1. N dangling bond (backed by two Si) near the interface of SiO2 on Si3N4 (model 2), 0.9 Å deep in a-Si3N4, measured from interface 2: DFT-r2SCAN (remark: one site in one model; the glass itself may hold the carrier; the same calculation in HSE06 missed its lab check) transition level above valence band of amorphous Si3N4 (0/-1) 0.48 eV
2. SiO2 (amorphous, 4.1 surface OH per nm²), Si atom (in Cl2Si; bonded to 2 Cl, and to 2 O of the surface) of the adsorbed product of the step O-H* + O-SiCl3* → (O)2SiCl2* + HCl (earlier: SiCl4 binds at O-H and loses Cl as HCl), coverage 0.69 × 10¹⁴ cm⁻²: r2SCAN ΔSCF on r2SCAN+rVV10 geometries (remark: not checked against measurements; one small patch, and a learned potential made the glass; the surface is metastable, as it has a lower form; the product may have lower forms) core-level Si 2p3/2 binding-energy shift (relative to Si bonded to 4 Cl in gaseous SiCl4) -0.67 eV, initial-state part of the Si 2p3/2 shift (relative to Si bonded to 4 Cl in gaseous SiCl4) -0.34 eV, final-state (screening) part of the Si 2p3/2 shift (relative to Si bonded to 4 Cl in gaseous SiCl4) -0.33 eV